{"compound": "gas-phase reaction Hf(NMe2)3(OAc) → Hf(NMe2)3 + OAc", "method": "PBE0-D3(BJ)", "shortest Hf-O distance to the leaving ligand in the reactant [Å]": 2.223, "max. Hf-O bond length, leaving ligand in reactant [Å]": 2.242, "summed Wiberg-Mayer bond order to the departing ligand": 0.78, "net charge on the dissociating ligand in the undissociated reactant from Bader analysis [e]": -0.75, "bond snapping energy (electronic, unrelaxed fragments) [kJ mol⁻¹]": 589}